First-principles data

## non-crystalline In-Ga oxide of metal composition In:Ga = 1:5, Ga atom (bonded to 4 O; to 5 O without the defect; 3.68 Å from the defect) at an O vacancy (charge +2; the missing O was bonded to 1 In and 2 Ga; nearest metals Ga at 2.1 Å, Ga at 2.3 Å, In at 2.4 Å, Ga at 3.1 Å and Ga at 3.2 Å)
r²SCAN results
remark: such values missed their lab check; a learned potential made the glass; includes a lasting rearrangement of the glass
nuclear quadrupole coupling constant C_Q of ⁷¹Ga: 19.5 MHz
electric field gradient asymmetry parameter: 0.29

## non-crystalline In-Ga oxide of metal composition In:Ga = 1:2, Ga atom (bonded to 4 O at 1.83 to 1.88 Å) (the higher in coupling of 2 such), no defects, quench #5
r²SCAN with semicore states results
remark: such values missed their lab check; a learned potential made the glass
nuclear quadrupole coupling constant C_Q of ⁷¹Ga: 12.0 MHz